Simulation summary

According to r²SCAN, BaPdAsO6 (P312) has a Drude plasma frequency of 0.48 eV, a Fermi velocity vF (rms) of 0.80 ×10⁵ m/s, a ρλ of 183 ×10⁻¹⁶ Ω m², a plasma frequency along the direction where it is lowest of 0.37 eV, a max. plasma freq. of 0.53 eV and a resistivity × MFP along the best axis of 164 ×10⁻¹⁶ Ω m².
According to r²SCAN, NiCu (P63/mmc) has a Drude plasma frequency of 5.62 eV, a Fermi velocity vF (rms) of 4.82 ×10⁵ m/s, a ρλ of 7.81 ×10⁻¹⁶ Ω m², a plasma frequency along the direction where it is lowest of 4.92 eV, a max. plasma freq. of 5.94 eV and a resistivity × MFP along the best axis of 6.84 ×10⁻¹⁶ Ω m².
At the r²SCAN level, MgTi5 (Cm) shows a Drude plasma frequency of 1.47 eV, a Fermi velocity vF (rms) of 1.26 ×10⁵ m/s, a ρλ of 31.4 ×10⁻¹⁶ Ω m², a plasma frequency along the direction where it is lowest of 0.87 eV, a max. plasma freq. of 1.71 eV and a resistivity × MFP along the best axis of 24.3 ×10⁻¹⁶ Ω m².
At the r²SCAN level, cubic HfZrFeCo (F4̄3m) shows a Drude plasma frequency of 4.65 eV, a Fermi velocity vF (rms) of 5.33 ×10⁵ m/s, a ρλ of 12.6 ×10⁻¹⁶ Ω m² and a transport spin polarization of 46 %.
At the r2SCAN+rVV10 level, tetragonal La₂YZrO (P4/mmm) shows a Drude plasma frequency of 3.05 eV, a Fermi velocity vF (rms) of 3.63 ×10⁵ m/s, a ρλ of 21.6 ×10⁻¹⁶ Ω m², a plasma frequency along the direction where it is lowest of 2.98 eV, a max. plasma freq. of 3.19 eV and a resistivity × MFP along the best axis of 20.7 ×10⁻¹⁶ Ω m².
According to r²SCAN, hexagonal Sc₃NiPd₂Ga₃ (P6̄2m) has a Drude plasma frequency of 3.76 eV, a Fermi velocity vF (rms) of 3.11 ×10⁵ m/s, a ρλ of 13.0 ×10⁻¹⁶ Ω m², a plasma frequency along the direction where it is lowest of 3.12 eV, a max. plasma freq. of 4.79 eV and a resistivity × MFP along the best axis of 8.37 ×10⁻¹⁶ Ω m².
At the r²SCAN level, La3Ir2Zn3 (Cmcm) shows a Drude plasma frequency of 2.86 eV, a Fermi velocity vF (rms) of 3.14 ×10⁵ m/s, a ρλ of 20.6 ×10⁻¹⁶ Ω m², a plasma frequency along the direction where it is lowest of 2.13 eV, a max. plasma freq. of 3.53 eV and a resistivity × MFP along the best axis of 14.3 ×10⁻¹⁶ Ω m².
According to r²SCAN, tetragonal LaCo₂Al₉ (I4₁/amd) has a Drude plasma frequency of 2.28 eV, a Fermi velocity vF (rms) of 2.52 ×10⁵ m/s, a ρλ of 26.9 ×10⁻¹⁶ Ω m², a plasma frequency along the direction where it is lowest of 1.67 eV, a max. plasma freq. of 3.15 eV and a resistivity × MFP along the best axis of 15.2 ×10⁻¹⁶ Ω m².
At the r²SCAN level, HfAgAu2 (Pmmn) shows a Drude plasma frequency of 4.76 eV, a Fermi velocity vF (rms) of 6.08 ×10⁵ m/s, a ρλ of 14.2 ×10⁻¹⁶ Ω m², a plasma frequency along the direction where it is lowest of 4.17 eV, a max. plasma freq. of 5.59 eV and a resistivity × MFP along the best axis of 10.3 ×10⁻¹⁶ Ω m².
According to r²SCAN, La3Zn4Ge4 (Immm) has a Drude plasma frequency of 2.98 eV, a Fermi velocity vF (rms) of 4.73 ×10⁵ m/s, a ρλ of 27.8 ×10⁻¹⁶ Ω m², a plasma frequency along the direction where it is lowest of 2.87 eV, a max. plasma freq. of 3.06 eV and a resistivity × MFP along the best axis of 26.9 ×10⁻¹⁶ Ω m².
According to r²SCAN, monoclinic Ni₂Sb₃As (Pm) has a Drude plasma frequency of 4.53 eV, a Fermi velocity vF (rms) of 6.22 ×10⁵ m/s, a ρλ of 15.8 ×10⁻¹⁶ Ω m², a plasma frequency along the direction where it is lowest of 3.95 eV, a max. plasma freq. of 5.17 eV and a resistivity × MFP along the best axis of 12.9 ×10⁻¹⁶ Ω m².
At the r²SCAN level, orthorhombic Sr₂AgZn₅ (Cmcm) shows a Drude plasma frequency of 3.73 eV, a Fermi velocity vF (rms) of 4.91 ×10⁵ m/s, a ρλ of 19.0 ×10⁻¹⁶ Ω m², a plasma frequency along the direction where it is lowest of 3.05 eV, a max. plasma freq. of 4.03 eV and a resistivity × MFP along the best axis of 16.3 ×10⁻¹⁶ Ω m².
At the r²SCAN level, La2NiRh3Ge4 (P-4m2) shows a Drude plasma frequency of 3.92 eV, a Fermi velocity vF (rms) of 4.30 ×10⁵ m/s, a ρλ of 14.6 ×10⁻¹⁶ Ω m², a plasma frequency along the direction where it is lowest of 2.07 eV, a max. plasma freq. of 4.57 eV and a resistivity × MFP along the best axis of 10.8 ×10⁻¹⁶ Ω m².
According to r²SCAN, orthorhombic MnCo₂ (Cmmm) has a Drude plasma frequency of 4.42 eV, a Fermi velocity vF (rms) of 6.07 ×10⁵ m/s, a ρλ of 17.3 ×10⁻¹⁶ Ω m², a plasma frequency along the direction where it is lowest of 4.30 eV, a max. plasma freq. of 4.49 eV and a resistivity × MFP along the best axis of 16.0 ×10⁻¹⁶ Ω m².
At the r²SCAN level, orthorhombic Y₂TiCo₂ (Immm) shows a Drude plasma frequency of 2.68 eV, a Fermi velocity vF (rms) of 2.79 ×10⁵ m/s, a ρλ of 20.8 ×10⁻¹⁶ Ω m², a plasma frequency along the direction where it is lowest of 1.66 eV, a max. plasma freq. of 3.38 eV and a resistivity × MFP along the best axis of 13.3 ×10⁻¹⁶ Ω m².
According to r²SCAN, SrAuIn2 (P21/m) has a Drude plasma frequency of 3.56 eV, a Fermi velocity vF (rms) of 5.95 ×10⁵ m/s, a ρλ of 24.6 ×10⁻¹⁶ Ω m², a plasma frequency along the direction where it is lowest of 2.70 eV, a max. plasma freq. of 4.04 eV and a resistivity × MFP along the best axis of 20.4 ×10⁻¹⁶ Ω m².
At the r2SCAN+rVV10 level, orthorhombic Ba₈Cu₃In₄N₅ (Immm) shows a Drude plasma frequency of 2.24 eV, a Fermi velocity vF (rms) of 4.34 ×10⁵ m/s, a ρλ of 52.7 ×10⁻¹⁶ Ω m², a plasma frequency along the direction where it is lowest of 0.63 eV, a max. plasma freq. of 3.70 eV and a resistivity × MFP along the best axis of 22.1 ×10⁻¹⁶ Ω m².
At the r²SCAN level, orthorhombic Pd₈Au₂Te (Immm) shows a Drude plasma frequency of 3.96 eV, a Fermi velocity vF (rms) of 4.70 ×10⁵ m/s, a ρλ of 16.1 ×10⁻¹⁶ Ω m², a plasma frequency along the direction where it is lowest of 3.46 eV, a max. plasma freq. of 4.27 eV and a resistivity × MFP along the best axis of 15.3 ×10⁻¹⁶ Ω m².
At the r²SCAN level, rhombohedral BaPt₂Cu (R3̄m) shows a Drude plasma frequency of 4.98 eV, a Fermi velocity vF (rms) of 6.44 ×10⁵ m/s, a ρλ of 14.0 ×10⁻¹⁶ Ω m², a plasma frequency along the direction where it is lowest of 2.20 eV, a max. plasma freq. of 5.90 eV and a resistivity × MFP along the best axis of 9.96 ×10⁻¹⁶ Ω m².
According to r²SCAN, PdP3 (Im-3) has a Drude plasma frequency of 2.47 eV, a Fermi velocity vF (rms) of 2.81 ×10⁵ m/s and a ρλ of 25.3 ×10⁻¹⁶ Ω m².
At the r²SCAN level, ZrIrPtZn (I-4m2) shows a Drude plasma frequency of 5.51 eV, a Fermi velocity vF (rms) of 7.98 ×10⁵ m/s, a ρλ of 13.1 ×10⁻¹⁶ Ω m², a plasma frequency along the direction where it is lowest of 3.47 eV, a max. plasma freq. of 8.19 eV and a resistivity × MFP along the best axis of 6.01 ×10⁻¹⁶ Ω m².
According to r²SCAN, Sr3Ag3In (C2/m) has a Drude plasma frequency of 2.91 eV, a Fermi velocity vF (rms) of 4.02 ×10⁵ m/s, a ρλ of 25.6 ×10⁻¹⁶ Ω m², a plasma frequency along the direction where it is lowest of 2.01 eV, a max. plasma freq. of 3.58 eV and a resistivity × MFP along the best axis of 17.4 ×10⁻¹⁶ Ω m².
According to r2SCAN+rVV10, trigonal Bi₄InTe₇ (P3̄m1) has a Drude plasma frequency of 1.12 eV, a Fermi velocity vF (rms) of 2.14 ×10⁵ m/s, a ρλ of 91.6 ×10⁻¹⁶ Ω m², a plasma frequency along the direction where it is lowest of 0.76 eV, a max. plasma freq. of 1.26 eV and a resistivity × MFP along the best axis of 74.8 ×10⁻¹⁶ Ω m².
According to r²SCAN, orthorhombic LaY₂Pt₂AgIn₃ (Amm2) has a Drude plasma frequency of 3.52 eV, a Fermi velocity vF (rms) of 4.85 ×10⁵ m/s, a ρλ of 21.4 ×10⁻¹⁶ Ω m², a plasma frequency along the direction where it is lowest of 2.37 eV, a max. plasma freq. of 4.99 eV and a resistivity × MFP along the best axis of 11.2 ×10⁻¹⁶ Ω m².
At the r²SCAN level, monoclinic Li₃CdGa (P2₁/m) shows a Drude plasma frequency of 5.19 eV, a Fermi velocity vF (rms) of 8.40 ×10⁵ m/s, a ρλ of 16.4 ×10⁻¹⁶ Ω m², a plasma frequency along the direction where it is lowest of 4.02 eV, a max. plasma freq. of 6.31 eV and a resistivity × MFP along the best axis of 11.5 ×10⁻¹⁶ Ω m².
At the r2SCAN+rVV10 level, Ba4P (Fdd2) shows a Drude plasma frequency of 0.58 eV, a Fermi velocity vF (rms) of 1.72 ×10⁵ m/s, a ρλ of 273 ×10⁻¹⁶ Ω m², a plasma frequency along the direction where it is lowest of 0.48 eV, a max. plasma freq. of 0.73 eV and a resistivity × MFP along the best axis of 210 ×10⁻¹⁶ Ω m².
According to r²SCAN, HfCuB (Cmcm) has a Drude plasma frequency of 4.01 eV, a Fermi velocity vF (rms) of 5.70 ×10⁵ m/s, a ρλ of 18.7 ×10⁻¹⁶ Ω m², a plasma frequency along the direction where it is lowest of 1.95 eV, a max. plasma freq. of 4.77 eV and a resistivity × MFP along the best axis of 13.3 ×10⁻¹⁶ Ω m².
According to r²SCAN, tetragonal Zr₄MoAu₃ (P4/mmm) has a Drude plasma frequency of 3.55 eV, a Fermi velocity vF (rms) of 3.30 ×10⁵ m/s, a ρλ of 13.8 ×10⁻¹⁶ Ω m², a plasma frequency along the direction where it is lowest of 2.90 eV, a max. plasma freq. of 3.84 eV and a resistivity × MFP along the best axis of 12.0 ×10⁻¹⁶ Ω m².
According to r²SCAN, tetragonal ScRh₅Zn₄ (P4/mmm) has a Drude plasma frequency of 5.73 eV, a Fermi velocity vF (rms) of 6.54 ×10⁵ m/s, a ρλ of 10.1 ×10⁻¹⁶ Ω m², a plasma frequency along the direction where it is lowest of 4.96 eV, a max. plasma freq. of 6.08 eV and a resistivity × MFP along the best axis of 8.89 ×10⁻¹⁶ Ω m².
At the r²SCAN level, cubic Y₄Rh₇Bi₆ (Im3̄m) shows a Drude plasma frequency of 2.71 eV, a Fermi velocity vF (rms) of 3.62 ×10⁵ m/s and a ρλ of 24.7 ×10⁻¹⁶ Ω m².
According to r²SCAN, SrIrZn (Imma) has a Drude plasma frequency of 3.32 eV, a Fermi velocity vF (rms) of 3.89 ×10⁵ m/s, a ρλ of 19.3 ×10⁻¹⁶ Ω m², a plasma frequency along the direction where it is lowest of 3.22 eV, a max. plasma freq. of 3.51 eV and a resistivity × MFP along the best axis of 18.0 ×10⁻¹⁶ Ω m².
According to r²SCAN, tetragonal Ti₂N₂F (I4/mmm) has a Drude plasma frequency of 4.33 eV, a Fermi velocity vF (rms) of 4.43 ×10⁵ m/s, a ρλ of 12.5 ×10⁻¹⁶ Ω m², a plasma frequency along the direction where it is lowest of 2.65 eV, a max. plasma freq. of 4.95 eV and a resistivity × MFP along the best axis of 10.4 ×10⁻¹⁶ Ω m².